{"compound": "wurtzite gallium(III) nitride", "space_group": "P63mc, hexagonal", "system": "(Mn_{Ga}–Al_{Ga}) defect complex, charge -1, spin 5/2, about C1 symmetry, nucleus: Ga with 4 N at 1.90 to 1.96 Å, 3.2 Å from the atom with the most spin, mean of 2 alike", "method": "PBEsol on HSE06 geometries", "remark": "the isotropic part lacks core polarization", "isotropic hf interaction constant a of ⁶⁹Ga [MHz]": 12.2, "axial hyperfine coupling constant b of ⁶⁹Ga (with A∥ = a + 2b) [MHz]": 0.58}